orthorhombic KNaTl in Cmcm | DFT-r2SCAN | calculated density 4.11 g cm⁻³ | cohesive energy 1.41 eV per atom | DOS at the Fermi level 0.564 per eV per atom
rhombohedral Bi₂GeSe₄ in R3m | DFT-HSE06 | theoretical minimum direct energy gap 0.46 eV
CsK4LiSb2 in P63/mmc | DD-r2SCANH with spin-orbit coupling | energy by which the lowest direct gap exceeds the band gap with the DD-r2SCANH functional 0.00 eV
orthorhombic Au₂TlSb in Pmc2₁, spin polarisation off | DFT-r2SCAN | calculated density 11.08 g cm⁻³ | cohesive energy 2.94 eV per atom | DOS at the Fermi level 0.175 per eV per atom
orthorhombic sodium lithium sulfate (NaLiSO₄) in P2₁2₁2₁ | DFT-r2SCAN | ε_∞ 2.21 | lowest optic-mode frequency ω_opt,min 61 cm⁻¹ | highest Γ-point phonon frequency including LO–TO splitting 1237 cm⁻¹ | polar coupling factor 1/ε(∞) − 1/ε(0) 0.271
chalcopyrite cadmium silicon diarsenide in I4̄2d | r2SCAN+rVV10, averaged at 300 K | average effective mass of holes 0.29 m₀
monoclinic SiClF₂ in P2₁/c | r2SCAN+rVV10 | calculated density 2.20 g cm⁻³ | energy relative to competing phases 40 meV atom⁻¹ | cohesive energy 4.53 eV per atom
Rb2SrHfO4 in Pc | DFT-r2SCAN (remark: without LO-TO splitting) | highest-frequency Γ mode without LO–TO splitting 732 cm⁻¹
orthorhombic Sr₃GeO in Pnma | DFT-r2SCAN | ε_∞ 11.43
BaTiO3 in P4mm | DFT-PBEsol | ΔH_f -3.2 eV per atom [experiment: BaTiO3 (α): formation enthalpy = -1651.8 kJ/mol, or -3.424 eV/atom (298 K)]
BaRhH8 in Fm-3m | r2SCAN with the coupling to phonons | electronic heat capacity coefficient γ_el (r2SCAN functional) 5.00 mJ/(mol K²)
BaAl2SeI6 in P1 | r2SCAN+rVV10 | net magnetization 0.0 Bohr magnetons per atom
tetragonal Li₂PdH₄ in I4/mmm | G₀W₀@r2SCAN (with r2SCAN's spin-orbit coupling added) | theoretical minimum direct band gap (G0W0+SOC) 3.74 eV | theoretical G0W0+SOC direct–fundamental gap difference 0.73 eV
hexagonal In₂Bi in P6₃/mmc | r2SCAN+rVV10 | calculated density 8.58 g cm⁻³ | energy relative to competing phases 48 meV atom⁻¹ | cohesive energy 2.59 eV per atom | DOS at the Fermi level 0.42 per eV per atom
NiAs-type magnesium telluride in P6₃/mmc | r2SCAN+rVV10 | calculated density 4.85 g cm⁻³ | cohesive energy 3.17 eV per atom [experiment: MgTe (phase not stated): cohesive energy = 571 kJ/mol (heats of formation); MgTe (wurtzite, P63mc): density = 3.85 g/cm³]
alpha-cuprous aluminum chloride | DFT-r2SCAN | ε_∞ 2.92 | lowest optic-mode frequency ω_opt,min 52 cm⁻¹ | highest Γ-point phonon frequency including LO–TO splitting 510 cm⁻¹ | in-phase vibration frequency of Cu and its periodic replicas 108 cm⁻¹
monoclinic TaNbS₆ in Pm | rev-vdW-DF2 | ΔH_f -0.9 eV per atom
Li4PdH4 in I4/mmm | DFT-r2SCAN | phonon-limited resistivity along the most conductive direction at 300 K 13.46 micro-ohm cm | electrical resistivity anisotropy ratio (max/min) 448.25 | Ziman resistivity ρ_e-ph at T = 77 K (r²SCAN) 1.31 micro-ohm cm | temperature coefficient of the phonon-limited resistivity at 300 K in r2SCAN 0.599 % per K | electron transport lifetime τ_tr at 300 K (Drude model, r2SCAN) 51.1 fs | r2SCAN plasma frequency 2.18 eV
LiAgGe2Te3 in R3m | r2SCAN with spin-orbit coupling | VBM spin splitting (r2SCAN) 48 meV | spin splitting at the bottom of the conduction band with the r2SCAN meta-GGA 10 meV | r²SCAN conduction-band-edge Rashba constant 0.57 eV Å | uniaxial spin fraction at the CB edge (r2SCAN) 50 % | r2SCAN overall share of conduction-band-edge spins along a single axis 50 %
LiZrTe2 in P-3m1 | DFT-r2SCAN | ΔH_f -1.1 eV per atom
orthorhombic CaNiSi in Pnma | DFT-r2SCAN | solar absorptivity of a planar surface 45 % | quasi-static Q_LSPR (−ε_1/ε_2) at 633 nm 0.05 | reflectance R at λ = 633 nm 40 % | daylight transmittance at a film thickness of 10 nm 42 % | reflectance difference between polarizations at 633 nm 11 points | CIELAB a* − b* 4
hexagonal YRh₅ in P6/mmm | DFT-r2SCAN | ΔH_f -0.3 eV per atom
hexagonal lithium iodate (LiIO₃) in P6₃ | r2SCAN+rVV10 | calculated density 4.67 g cm⁻³ | energy relative to competing phases -62 meV atom⁻¹ | cohesive energy 3.38 eV per atom [experiment: density = 4.502 g/cm³ (305 K)]
monoclinic LuCBr in C2/m, compare: mixture | BEEF-vdW | formation energy calculated with the BEEF-vdW functional -1.021 eV per atom | Bayesian error estimate for the energy of formation (BEEF-vdW) 0.111 eV per atom | ensemble spread of the energy of decomposition into competing phases 23 meV atom⁻¹ | share of ensemble functionals that energetically favor it over the mixture of competing phases 0.0 %
cubic Cs₂ScInBr₆ in Fm3̄m | r2SCAN+rVV10 | theoretical minimum direct energy gap 2.24 eV
tetragonal Sr₂HfZrO₆ in I4/m | G₀W₀@r2SCAN | smallest direct quasiparticle gap from G0W0 on top of r2SCAN 6.17 eV | energy difference between the lowest direct and fundamental quasiparticle gaps (G₀W₀, r²SCAN starting point) 0.08 eV
orthorhombic SrSn in Cmcm | r2SCAN+rVV10 | ΔH_f -0.8 eV per atom
B1 yttrium monoselenide | DFT-r2SCAN | theoretical band gap 0.0 eV [experiment: band gap = 0 eV (a metal, no gap)]
ScIn2Sn2 in Cmmm | DFT-PBE | net magnetization 0.0 Bohr magnetons per atom
tetragonal Cs₄AgCl₃ in P4/mmm | DFT-HSE06 | theoretical band gap 1.9 eV
YZnPO in R-3m, temperature: 300 | Boltzmann equation in PET-OMAD (on a structure that the potential relaxed and DFT didn't) | phonon MFP at 50% of cumulative κ_L at 300 K from the Boltzmann transport equation with an MLIP 46.2 nm
orthorhombic SrPbI₄ in Pmc2₁ | DFT-HSE06 | theoretical minimum direct energy gap 3.25 eV